[PET-MAD, on structures that it relaxed and DFT didn't] Ag3Sb [Pmmn], (001) surface (remark: on (001), next to Ag): dissociative adsorption barrier of gas-phase H₂ (MLIP, on MLIP-relaxed structures) = 1.30 eV, MLIP transition-state energy for H₂ dissociation on MLIP-relaxed structures = 1.30 eV, co-adsorption energy of neighbouring H₂ fragments from a machine-learning interatomic potential at its own optimised geometries = 1.10 eV